According to r²SCAN+rVV10, Y<sub>9</sub>C<sub>4</sub>OI<sub>8</sub> (space group Pmmn) has a ħω_p (intraband, unscreened) of 1.24 eV, a smallest principal Drude plasma energy ħω_p of 0.16 eV, a lowest plasmon energy of 16.19 eV, an interband threshold energy E<sub>ib</sub> of 0.69 eV, a solar energy absorption of an opaque layer of 78 % and a VLT (10 nm film) of 70 %.
At the DFT (r2SCAN) level, La<sub>2</sub>ZnSi (space group Fm-3m) shows a ħω_p (intraband, unscreened) of 3.82 eV, a lowest plasmon energy of 12.65 eV, a solar energy absorption of an opaque layer of 41 %, a VLT (10 nm film) of 20 % and an average interband dielectric loss factor ε″ over the 800–2500 nm band of 34.
At the DFT (r2SCAN) level, TiNiP<sub>2</sub> (space group P4/nmm) shows a ħω_p (intraband, unscreened) of 3.33 eV, a smallest principal Drude plasma energy ħω_p of 2.20 eV, a lowest plasmon energy of 20.47 eV, a solar energy absorption of an opaque layer of 40 %, a VLT (10 nm film) of 16 % and a hyperbolic spectral bandwidth Δ(ħω) of 0.00 eV.
According to DFT (r2SCAN), La<sub>3</sub>MgCo (space group C2/m) has a ħω_p (intraband, unscreened) of 2.15 eV, a smallest principal Drude plasma energy ħω_p of 2.07 eV, a lowest plasmon energy of 10.26 eV, a Q<sub>LSP</sub> (−ε′/ε″) at 633 nm of 0.25, a solar energy absorption of an opaque layer of 37 % and a VLT (10 nm film) of 22 %.
According to DFT (r2SCAN), YPtZn<sub>3</sub> (space group Cmcm) has a ħω_p (intraband, unscreened) of 5.69 eV, a smallest principal Drude plasma energy ħω_p of 5.22 eV, a lowest plasmon energy of 12.92 eV, a Q<sub>LSP</sub> (−ε′/ε″) at 633 nm of 1.3, a solar energy absorption of an opaque layer of 28 % and a VLT (10 nm film) of 40 %.
According to r²SCAN+rVV10, Ac<sub>2</sub>Ni<sub>2</sub>Se (space group R-3m) has a ħω_p (intraband, unscreened) of 2.93 eV, a smallest principal Drude plasma energy ħω_p of 2.82 eV, a lowest plasmon energy of 11.55 eV, a solar energy absorption of an opaque layer of 55 %, a VLT (10 nm film) of 41 % and a hyperbolic spectral bandwidth Δ(ħω) of 0.00 eV.
At the DFT (r2SCAN) level, Mg<sub>2</sub>IrPt (space group Fm-3m) shows a ħω_p (intraband, unscreened) of 7.08 eV, a lowest plasmon energy of 16.22 eV, a Q<sub>LSP</sub> (−ε′/ε″) at 633 nm of 0.76, a solar energy absorption of an opaque layer of 29 %, a VLT (10 nm film) of 27 % and an average interband dielectric loss factor ε″ over the 800–2500 nm band of 24.
At the DFT (r2SCAN) level, YSc2Pd2 (space group P4/mbm) shows a ħω_p (intraband, unscreened) of 2.48 eV, a smallest principal Drude plasma energy ħω_p of 2.08 eV, a lowest plasmon energy of 10.20 eV, a Q<sub>LSP</sub> (−ε′/ε″) at 633 nm of 0.30, a solar energy absorption of an opaque layer of 42 % and a VLT (10 nm film) of 35 %.
According to DFT (r2SCAN), La<sub>2</sub>Ni<sub>3</sub>Sb<sub>4</sub> (space group P-4m2) has a ħω_p (intraband, unscreened) of 3.53 eV, a smallest principal Drude plasma energy ħω_p of 3.26 eV, a lowest plasmon energy of 14.89 eV, a solar energy absorption of an opaque layer of 49 %, a VLT (10 nm film) of 34 % and a hyperbolic spectral bandwidth Δ(ħω) of 0.00 eV.
According to DFT (r2SCAN), MgZr<sub>2</sub>Zn<sub>3</sub> (space group P4/mmm) has a ħω_p (intraband, unscreened) of 4.47 eV, a smallest principal Drude plasma energy ħω_p of 3.26 eV, a lowest plasmon energy of 14.53 eV, a solar energy absorption of an opaque layer of 42 %, a VLT (10 nm film) of 25 % and a hyperbolic spectral bandwidth Δ(ħω) of 0.00 eV.
According to DFT (r2SCAN), TaNi<sub>4</sub>B<sub>2</sub> (space group Cmmm) has a ħω_p (intraband, unscreened) of 5.07 eV, a smallest principal Drude plasma energy ħω_p of 4.98 eV, a lowest plasmon energy of 20.21 eV, a Q<sub>LSP</sub> (−ε′/ε″) at 633 nm of 0.38, a solar energy absorption of an opaque layer of 33 % and a VLT (10 nm film) of 21 %.
At the DFT (r2SCAN) level, PdGa6Al (space group C2/m) shows a ħω_p (intraband, unscreened) of 6.13 eV, a smallest principal Drude plasma energy ħω_p of 5.14 eV, a lowest plasmon energy of 14.56 eV, a Q<sub>LSP</sub> (−ε′/ε″) at 633 nm of 0.47, a solar energy absorption of an opaque layer of 27 % and a VLT (10 nm film) of 11 %.